First-principles data

* hexagonal ordered Zr2CSi0.5Sn0.5 in P-6m2: vdW-DF3-opt2 near-Fermi-level density of states (DOS, window half-width ≈ 0.4 eV) 0.375 states/eV per atom
* Hf2TiWNi2Si6 in Cm: DFT-r2SCAN near-Fermi-level density of states (DOS, window half-width ≈ 0.4 eV) 0.523 states/eV per atom, alloy formation enthalpy from the Amm2 parent compounds HfTiNiSi3 and HfWNiSi3 -9.314 meV atom⁻¹
* tetragonal La2ZrRh4Sb3 in P-4m2, neutral La monovacancy, 30-site supercell: DFT-PBEsol near-Fermi-level density of states (DOS, window half-width ≈ 0.4 eV) 0.712 states/eV per atom
* PbGe4 in Imm2: v2-sregTM near-Fermi-level density of states (DOS, window half-width ≈ 0.4 eV) 0.098 states/eV per atom
* monoclinic Mg2Sc3Ag3 in C2/m, neutral Ag monovacancy (14-fold site), 32-site supercell: DFT-PBEsol (remark: doubtful: it relaxed to a cell whose proportions differ from the given one's by over 8%) near-Fermi-level density of states (DOS, window half-width ≈ 0.4 eV) 0.942 states/eV per atom
* PtAl8 in I4/mmm, Ir substituting for Pt, 1 in 8: r²SCAN+rVV10 near-Fermi-level density of states (DOS, window half-width ≈ 0.4 eV) 0.378 states/eV per atom
* rhombohedral Y7RuI12 in R-3, substitutional Br impurity at the I site (site 1 of 2), 1 out of 24: rMS-RPBEl near-Fermi-level density of states (DOS, window half-width ≈ 0.4 eV) 0.404 states/eV per atom, degree of spin polarisation around E_F -20.88 %, total spin magnetic moment of the cell 1.964 μB, largest atomic spin magnetic moment 0.147 μB
* tetragonal YRu2Ga2C in P4/mmm, substitutional Ag impurity at the Ru site, 1 out of 8: DFT-r2SCAN near-Fermi-level density of states (DOS, window half-width ≈ 0.4 eV) 0.439 states/eV per atom
* Ti6C5O in C2/m, neutral Ti vacancy (site 2 of 2), 36-atom cell: optPBE-vdW near-Fermi-level density of states (DOS, window half-width ≈ 0.4 eV) 0.238 states/eV per atom
* trigonal Ba3RuCu2O9 in P-3m1, neutral O monovacancy (next to 2 Cu), 30-site supercell: DFT-r2SCAN near-Fermi-level density of states (DOS, window half-width ≈ 0.4 eV) 0.414 states/eV per atom, degree of spin polarisation around E_F 53.59 %, total spin magnetic moment of the cell 3.827 μB, largest atomic spin magnetic moment 1.121 μB
* Ti2W10Al3Cu in Fmm2: DFT-PBEsol near-Fermi-level density of states (DOS, window half-width ≈ 0.4 eV) 0.788 states/eV per atom, alloy formation enthalpy from the P-4m2 parent compounds TiW5Al2 and TiW5Cu2 16.24 meV atom⁻¹
* trigonal ordered Ba0.25Ca0.75Al2 in P3m1: HSEsol near-Fermi-level density of states (DOS, window half-width ≈ 0.4 eV) 0.412 states/eV per atom
* rhombohedral Rh3Te8 in R-3, substitutional P impurity at the Te site (4-fold site), 1 out of 24: vdW-DF-cx near-Fermi-level density of states (DOS, window half-width ≈ 0.4 eV) 0.316 states/eV per atom
* Ta2Mo3 in I4/mmm, V substituting for Mo (14-fold site), 1 in 15: DFT-HSE06 near-Fermi-level density of states (DOS, window half-width ≈ 0.4 eV) 0.547 states/eV per atom
* Pd7Cu3 in C2/m, neutral O interstitial, 30-atom cell: DFT-HSE06 near-Fermi-level density of states (DOS, window half-width ≈ 0.4 eV) 0.597 states/eV per atom
* tetragonal Ti2Pd9Ge in P4/mmm, neutral Ge monovacancy, 48-site supercell: r²SCAN+D3(BJ) near-Fermi-level density of states (DOS, window half-width ≈ 0.4 eV) 0.424 states/eV per atom